First-principles data

Crystal; Space group; Case; Functional; Remark; Local spin population from Voronoi analysis [electrons]; Spin-up minus spin-down p occupation in the atom's PAW sphere [electrons]; d-projected spin magnetization within the atom's PAW sphere [electrons]
monoclinic hafnia; P21/c; Ca_Hf-W_Hf, charge +1, spin 1/2, about C1 symmetry, nucleus: Hf with 7 O at 2.04 to 2.23 Å, 2.22 Å from the atom with the most spin; hybrid DFT (HSE06); this charge is never the stable one; -0.011; -0.001; -0.011